D022 VNi3 | r²SCAN | real part of the relative permittivity at 633 nm: 12 | Im(ε) at 633 nm: 64
Ti2MoRu (P4/mmm) | r²SCAN | real part of the relative permittivity at 633 nm: 6.8 | Im(ε) at 633 nm: 29